Formula	Space group	Case	Method	Remark	Result
3C-carborundum	F-43m, No. 216	Si_C center, 3C polytype, charge +1, spin 1/2, about Cs symmetry, nucleus: Si with 3 C at 1.87 to 1.88 Å and 1 Si at 2.16 Å, 2.16 Å from the atom with the most spin	r2SCAN on HSE06 geometries	-	net spin within the atom's Voronoi cell 0.005 electrons
rutile germanium oxide	P42/mnm, No. 136	Cd_Ge center, lowest-energy structure taken separately for each charge	HSE06	not checked against measurements	(0/1-) charge transition level above the VBM 0.72 eV; pressure coefficient of ε(0/-1) − EV 23 meV/GPa; d(EC − ET)/dp, 0/-1 level 30 meV/GPa
N_O defect near the interface between amorphous HfO2 and the amorphous In3GaZn2O8 beneath it	-	a-In3GaZn2O8 side, 6.4 Å from interface 1, local coordination 1 Ga + 2 In + 1 Zn	HSE06	one site in one model; this method missed its lab check	isotropic 14N hyperfine splitting constant of the atom bearing the most spin density, in the +2 charge state 34.6 MHz
W-site Lu in free-standing 2H-WSe2 single layer	-	-	r2SCAN+rVV10+SOC	such values missed their lab check	(1-/2-) charge transition level above the VBM 1.42 eV; (1-/2-) charge transition level below the CBM -0.01 eV; vacuum-referenced (-1/-2) charge transition level -3.67 eV
otherwise clean Si0.5Ge0.5(001)-2×1, strained to the lattice of Si (−2.0%)	-	reaction AsH* → As* + H* (decomposition of an adsorbed fragment; the group's H moves to a surface Si atom that is two bonds from its site) bridging the two atoms of one dimer (Si and Si), 2.36 nm² cell	HSE06-D3(BJ)//r2SCAN+rVV10	not checked against measurements; one random arrangement of the alloy	ΔE_rxn 0.02 eV
adsorbed Ti(CH3)Cl3 on the Si-terminated (111) surface of C54-phase TiSi2 at a preadsorbed Si coverage of 8.8 atoms nm⁻²	-	A = 1.36 nm²	rev-vdW-DF2	this method missed its lab check on clean surfaces; an adsorbed state may be short-lived	ΔE_ads relative to the clean surface (positive = weaker adsorption) 0.62 eV
double-layer WSi2N4 with no interlayer rotation and AbBcBbA BcCaCcB stacking order	-	+2% in-plane biaxial strain, sites labeled bottom to top, uppercase for anions and lowercase for cations	rev-vdW-DF2 with spin-orbit coupling	not checked against measurements	avg. ESP at upper-layer atoms minus avg. ESP at lower-layer atoms 171.4 mV
reaction of AlH(CH3O)(CH3) with CH3OH to form AlH(CH3O)2 and CH4 in the gas phase	-	-	ωB97X-D3(BJ)	-	entropy of the singlet transition state relative to the separated reactants at 298 K and 1 bar -161.3 J/(mol K); zero-point vibrational energy contribution to the enthalpy of activation from separated reactants along the singlet path -3.5 kJ/mol